compound, symmetry, functional, remark, result
ScPd3Pt, C2/m, r2SCAN, -, plasma frequency 3.62 eV; rms Fermi velocity 3.83 ×10⁵ m/s; resistivity times mean free path 16.9 ×10⁻¹⁶ Ω m²; lowest plasma frequency 3.15 eV; highest plasma frequency 3.87 eV; resistivity times mean free path along best axis 14.9 ×10⁻¹⁶ Ω m²
Y6GaSe3S2, C2/m, r2SCAN, "metallic, and in good metals electrons carry most of the heat", bulk over shear modulus 1.59; longitudinal sound speed 5.23 km/s; transverse sound speed 3.06 km/s; mean sound speed 3.39 km/s; Debye temperature 353 K; minimum lattice thermal conductivity 0.77 W/(m K)
Gd2Co2I, P-6m2, r2SCAN, -, states at the Fermi level per eV per atom of its element (Gd 5d) 1.13; states at the Fermi level per eV per atom of its element (Gd 4f) 0.028; states at the Fermi level per eV per atom of its element (Co 3d) 1.09; states at the Fermi level per eV per atom of its element (I 5p) 0.047
SnF3, P42/mcm, r2SCAN, -, distance to the next valence band 0.51 eV
NaTl(SeO4)2, C2/m, r2SCAN, -, mean electron effective mass 0.59 m_e
CaScAu4, P4/mmm, r2SCAN, -, wavelength (dip in reflectance) 400 nm; reflectance (dip in reflectance) 35 %
CsCdCmSe3, Cmcm, r2SCAN+rVV10, -, "sizes of spin moments (with spin-orbit coupling, Cm) 6.59 μB"
ordered Rb0.75K0.25O2, I-42m, r2SCAN shifted to the HSE06 gap, -, refractive index at long wavelengths 1.48; electronic permittivity 2.20; refractive index at 589 nm 1.53; birefringence at long wavelengths 0.071; birefringence at 589 nm 0.070; onset of direct absorption at 1 per μm 2.61 eV
Y2ZrZn6, P6/mmm, r2SCAN, -, plasma frequency 4.32 eV; rms Fermi velocity 5.29 ×10⁵ m/s; resistivity times mean free path 14.6 ×10⁻¹⁶ Ω m²; lowest plasma frequency 3.48 eV; highest plasma frequency 5.63 eV; resistivity times mean free path along best axis 8.13 ×10⁻¹⁶ Ω m²
Na4BeCl6, Cc, r2SCAN+rVV10, -, hole mass (along b) 13 m_e; hole mass (at 2° from [10−1]) 35 m_e
C16H8F6O6S2, P-1, r2SCAN+rVV10, -, "electrons per atom (filled shells, C 2p) 2.5; band centre from the valence band top (filled shells, C 2p) -5.48 eV; electrons per atom (filled shells, H 1s) 0.7; band centre from the valence band top (filled shells, H 1s) -6.23 eV; electrons per atom (filled shells, O 2p) 4.5; band centre from the valence band top (filled shells, O 2p) -5.40 eV"
Sc3PtAg2, Cmmm, r2SCAN, -, mean Bader basin volume (Sc) 11.3 Å³; mean Bader basin volume (Pt) 28.9 Å³; mean Bader basin volume (Ag) 25.8 Å³